{"formula": "otherwise clean Si(001)-2×1 with rebonded SB steps", "case": "reaction CH3* + H* → CH4(g) (recombinative desorption) at the two atoms of the upper terrace's last dimer (Si-CH3 and Ge-H), 4.73 nm² cell", "xc": "transition-state theory on HSE06-D3(BJ)//r2SCAN+rVV10", "remark": "r2SCAN+rVV10 missed its lab check on barriers; a structure isn't fully relaxed; its electronic state is in doubt; the steps were kept buckled, though a level form with spins is lower in some methods", "log10 of the rate coefficient for crossing the barrier, in s⁻¹, at 400 °C": -5.0, "log10 of the rate coefficient for crossing the barrier, in s⁻¹, at 600 °C": -0.8, "log10 of the rate coefficient for crossing the barrier, in s⁻¹, at 800 °C": 1.9, "log10 of the rate coefficient for crossing the barrier, in s⁻¹, at 1000 °C": 3.8}
{"formula": "H-covered Si(111) surface, apart from the reacting sites", "case": "reaction Si2H6(g) → Si2H5* + H* (dissociative adsorption) at two neighbouring top atoms (bare Si and bare Si), surface supercell of 1.15 nm²", "xc": "transition-state theory on rev-vdW-DF2//r2SCAN+rVV10", "remark": "r2SCAN+rVV10 missed its lab check on barriers; the saddle may be that of another motion", "log10 of the surface reaction rate constant in s⁻¹, starting from the adsorbed state, at 1000 °C": 11.6}
{"formula": "β-Si3N4(0001) with 6.0 NH2 and 6.0 NH per nm²", "case": "reaction N-ZrCl3* + NH3 → N-ZrCl2(NH2)* + HCl (co-reactant's ligand exchange; following N-H* + ZrCl4 → N-ZrCl3* + HCl; the grafted Zr is bonded to one N and three NH2 of the surface), 1.50 nm² cell", "xc": "transition-state theory on HSE06-D3(BJ)//r2SCAN+rVV10", "remark": "r2SCAN+rVV10 missed its lab check on barriers; the products lie above the transition state; the saddle may be that of another motion", "log10 of the surface reaction rate constant in s⁻¹, starting from the adsorbed state, at 300 °C": 1.4, "log10 of the surface reaction rate constant in s⁻¹, starting from the adsorbed state, at 400 °C": 3.1}
{"formula": "clean Si(001)-2×1", "case": "reaction Sb (adatom) + Si (top layer) → Sb (top layer) + Si (adatom) (an adatom's exchange into the top layer), 2.36 nm² cell", "xc": "transition-state theory on rev-vdW-DF2//r2SCAN+rVV10", "remark": "not checked against measurements; a bare dimer is flat rather than buckled in some state; its electronic state is in doubt; other bonds change too", "log10 of the rate coefficient for crossing the barrier, in s⁻¹, at 400 °C": 2.3, "log10 of the rate coefficient for crossing the barrier, in s⁻¹, at 600 °C": 4.8, "log10 of the rate coefficient for crossing the barrier, in s⁻¹, at 800 °C": 6.4, "log10 of the rate coefficient for crossing the barrier, in s⁻¹, at 1000 °C": 7.5}